First-principles data

crystal, space group, system, theory, result, lab value
CaMg2As2, P-3m1, -, r2SCAN+rVV10, ρ 3.43 g/cm^3; energy above the convex hull of competing phases -112 meV atom⁻¹; cohesive energy (E_coh) 3.53 eV/atom, "density 3.4 g/cm³ (Al2CaSi2 type, X-ray density)"
Cu5O8Pd2, C2/m, -, r2SCAN, ρ 5.79 g/cm^3; cohesive energy (E_coh) 4.00 eV/atom; electronic DOS g(EF) 0.215 per eV per atom, -
BiO6RuTc, R3, -, r2SCAN, formation energy per atom -1.2 eV/atom, -
MgPd2Si2(101) slab, I4/mmm, -, r2SCAN, surface energy 1.0 J/m², -
Cs2CdBr4, P21/m, -, r2SCAN+rVV10, theoretical minimum direct band gap 3.74 eV, -
BaCuF4, I4/mcm, -, r2SCAN+rVV10, largest atomic magnetic moment 0.76 μ_B; saturation magnetization 0.00 T; energy change from FM to the most stable non-FM ordering -1 meV per magnetic atom, -
CrFeGeRh, F-43m, -, r2SCAN, ρ 8.99 g/cm^3; energy above the convex hull of competing phases 151 meV atom⁻¹; cohesive energy (E_coh) 4.50 eV/atom; electronic DOS g(EF) 0.40 per eV per atom, -
OsZr3, I222, -, r2SCAN, modulus of elasticity in shear 17 GPa; elastic modulus 49 GPa, -
berlinite (aluminum phosphate), P3121, -, r2SCAN, ρ 2.61 g/cm^3; energy above the convex hull of competing phases -81 meV atom⁻¹; cohesive energy (E_coh) 5.92 eV/atom, "density 2.59 g/cm³ (hexagonal, 298 K)"
tolovkite (IrSSb), -, -, vdW-DF3-opt2, ρ 10.26 g/cm^3; energy above the convex hull of competing phases -101 meV atom⁻¹, "density 10.45 g/cm³ (pyrite type, 298 K, ordered, X-ray density)"
BaO6PbV2, Pmm2, -, r2SCAN+U, modulus of elasticity in shear 42.2 GPa; elastic modulus 104 GPa, -
BiClCs2F4, P4/mmm, -, r2SCAN, average volume per atom 23 Å3/atom, -
H6LaNi4Rh, P3m1, -, r2SCAN, average volume per atom 9 Å3/atom, -
BPTa, Pnma, -, PBE, total magnetic moment per atom 0.0 μB/atom, -
As3CuZn4, Cm, -, HSE06, theoretical bandgap 0.2 eV, -
Ir2K2PtTe6, R-3, without spin polarization, r2SCAN+rVV10, bulk modulus B 40 GPa, -
Ca4S2SeTe, R-3m, -, r2SCAN, average volume per atom 26 Å3/atom, -
Mg2SI2, P3m1, -, r2SCAN+D3, formation energy per atom -1.3 eV/atom, -
Be3Fe, I4/mmm, -, r2SCAN, bulk modulus B 150 GPa, -
Mn8Ni5Rh3, Pm-3m, -, r2SCAN, ρ 8.27 g/cm^3; energy above the convex hull of competing phases -5 meV atom⁻¹; cohesive energy (E_coh) 4.45 eV/atom; electronic DOS g(EF) 0.18 per eV per atom, -
Be2Os, P-62m, -, r2SCAN, average volume per atom 11 Å3/atom, -
bismuth triborate, C2, -, r2SCAN+rVV10, ρ 5.18 g/cm^3; energy above the convex hull of competing phases 31 meV atom⁻¹; cohesive energy (E_coh) 6.15 eV/atom, density 4.8969 g/cm³ (single crystal)
PdS6Ta2, C2/m, -, HSE06, theoretical minimum direct band gap 0.72 eV, -
Fe6Ge6Li, P6/mmm, -, r2SCAN, largest atomic magnetic moment 2.39 μ_B; saturation magnetization 0.00 T; spin polarization ratio at the Fermi energy (absolute value) 0.0 %; energy change from FM to the most stable non-FM ordering -37 meV per magnetic atom, -